Simulation summary

When a Sr₂Ti₂AsSbOF₂(100) slab in I4mm (4.0 Å film) is calculated with SevenNet-0 (machine-learned potential), the surface energy is 0.67 J/m2.

We ran DFT (PBEsol) on an isolated sheet of gallium aluminum sulfide GaAlS₃ and found that its E_vac − E_CBM is 3.93 eV.

We ran DFT (PBEsol) on a neutral Cl vacancy in Rb2KRhCl6 in P-3m1 (30-atom cell) and found that its total spin moment ms of the cell is 1 Bohr magnetons and its maximum local spin moment is 0.616 Bohr magnetons.

We ran DFT (r2SCAN) on the titanium gallium carbide Ti₃GaC in C2/m and found that its computed VBM–CBM gap is 0.00 eV.